DFT results

orthorhombic HgCd3Te4 in Fmm2, no. 42, -0.75% axial strain in the [110] direction; HSE06; electron band mass 0.08 m0
orthorhombic Ga3Al5N8 in C222, no. 21, +1.5% axial strain in the [100] direction; TASK; electron band mass 0.37 m0